Compound & Space group & Theory & Result & expt. \\
\hline
K$_{2}$SnAs$_{2}$S$_{6}$ & No. 147 & r2SCAN & density ρ 3.15 g/cm3; energy relative to competing phases -25 meV/atom; atomization energy per atom 3.31 eV atom⁻¹ & K2SnAs2S6 (phase not stated): density 3.18 g/cm³ (calculated from X-ray cell) \\
ZrSiSb & P4/nmm & r2SCAN+rVV10 & density ρ 6.61 g/cm3; energy relative to competing phases 10 meV/atom; atomization energy per atom 5.19 eV atom⁻¹; density of states at the Fermi level 0.33 per eV per atom & - \\
KAgO & I4/mmm & r2SCAN & density ρ 4.11 g/cm3; atomization energy per atom 3.07 eV atom⁻¹ & KAgO (tetragonal, I-4): density 4.01 g/cm³ (directly measured density) \\
LiSbTe2 & Fd-3m & r2SCAN & density ρ 5.57 g/cm3; energy relative to competing phases 26 meV/atom; atomization energy per atom 2.67 eV atom⁻¹ & - \\
Ba$_{2}$MoO$_{5}$ & No. 99 & r2SCAN & density ρ 5.27 g/cm3; energy relative to competing phases 90 meV/atom; atomization energy per atom 5.72 eV atom⁻¹ & - \\
Ru$_{2}$VSi & No. 225 & PBEsol & density ρ 9.23 g/cm3; density of states at the Fermi level 0.57 per eV per atom & - \\
SrCdAl & No. 74 & PBE & density ρ 4.84 g/cm3; energy relative to competing phases 53 meV/atom; atomization energy per atom 2.18 eV atom⁻¹; density of states at the Fermi level 0.50 per eV per atom & - \\
RuCuBe$_{2}$ & No. 123 & r2SCAN & density ρ 7.39 g/cm3; atomization energy per atom 4.63 eV atom⁻¹; density of states at the Fermi level 0.441 per eV per atom & - \\
NaBi$_{2}$InO$_{6}$ & No. 146 & r2SCAN & density ρ 7.75 g/cm3; atomization energy per atom 3.90 eV atom⁻¹ & - \\
Ag2ZnCl4 & Pmn21 & r2SCAN+rVV10 & density ρ 4.19 g/cm3; energy relative to competing phases 36 meV/atom; atomization energy per atom 2.85 eV atom⁻¹ & - \\
CsK2As7P4 & P21/c & r2SCAN+rVV10 & density ρ 3.45 g/cm3; energy relative to competing phases 26 meV/atom; atomization energy per atom 3.06 eV atom⁻¹ & - \\
Hg$_{2}$BrF$_{3}$ & No. 156 & r2SCAN+D4 & density ρ 8.09 g/cm3; energy relative to competing phases 80 meV/atom & - \\
La$_{3}$Ga$_{5}$ZrO$_{14}$ & No. 150 & r2SCAN & density ρ 5.82 g/cm3; energy relative to competing phases 4 meV/atom; atomization energy per atom 5.98 eV atom⁻¹ & - \\
SbOF (antimony(III) oxide fluoride) & No. 14 & r2SCAN+D4 & density ρ 5.18 g/cm3; energy relative to competing phases 44 meV/atom & - \\
TmAgS$_{2}$ & No. 51 & r2SCAN+rVV10 & density ρ 5.93 g/cm3 & - \\
Li2MnWO6 & R-3 & r2SCAN & density ρ 6.11 g/cm3; atomization energy per atom 5.38 eV atom⁻¹ & - \\